DFT results

formula	system	functional	remark	result
α-cristobalite SiO2(101) surface with 4.9 single silanol groups per nm²	band of the Si-O stretch of OH bonded to Si (mixed with the bend of OH bonded to Si; motion of the slab's own bonds; the lower in wavenumber of 2 such; 2 modes per cell) at the reacting site after the step Ru(chd)(CO)3 → Ru(chd)(CO)2* + CO (chd = 1,3-cyclohexadiene), 1.6 nm² cell	r2SCAN+rVV10	such values missed their lab check in r2SCAN+rVV10; the product may have lower forms	harmonic wave number of the lowest-energy mode in the band 915 cm^-1; max. harmonic freq. in the band 924 cm^-1
Si(111), with one OH on each top Si atom	band of the bend of OH bonded to Si (4 modes per cell) at the reacting site after the step O-H* + MoO2Cl2 → O-MoO2Cl* + HCl, 1.2 nm² cell	r2SCAN+rVV10	an idealized termination; the product may have lower forms	harmonic wave number of the lowest-energy mode in the band 903 cm^-1; max. harmonic freq. in the band 961 cm^-1; ν̃_harm (E ⊥ surface) 934 cm^-1; harmonic frequency ω as probed by a surface-parallel IR field 939 cm^-1
NH2/NH-terminated amorphous Si3N4 (4.3 NH2/nm², 4.3 NH/nm²)	band of the bend of NH bonded to two Si (mixed with the antisymmetric Si-N stretch of NH bonded to two Si; the 2nd highest in wavenumber of 3 such; 3 modes per cell), 1.2 nm² cell	r2SCAN+rVV10	such values missed their lab check in r2SCAN+rVV10; one small patch, and a learned potential made the glass	harmonic wave number of the lowest-energy mode in the band 1080 cm^-1; max. harmonic freq. in the band 1137 cm^-1; ν̃_harm (E ⊥ surface) 1130 cm^-1; harmonic frequency ω as probed by a surface-parallel IR field 1106 cm^-1
bare Ru(0001)	band of the bend of CH bonded to two C and Co (the 5th highest in wavenumber of 6 such; 2 modes per cell) at the reacting site after the step CoCp(CO)2 → Co(C5H5)(CO)* + CO*, 1.0 nm² cell	r2SCAN+rVV10	such values missed their lab check in r2SCAN+rVV10; the product may have lower forms	harmonic wave number of the lowest-energy mode in the band 911 cm^-1; max. harmonic freq. in the band 927 cm^-1
a-HfO2 terminated by OH at an areal density of 6.7 nm⁻²	band of the Hf-O stretch of OH bonded to Hf (2 modes per cell), 1.2 nm² cell	r2SCAN+rVV10	such values missed their lab check in r2SCAN+rVV10; one small patch, and a learned potential made the glass	harmonic wave number of the lowest-energy mode in the band 548 cm^-1; max. harmonic freq. in the band 573 cm^-1; ν̃_harm (E ⊥ surface) 573 cm^-1; harmonic frequency ω as probed by a surface-parallel IR field 564 cm^-1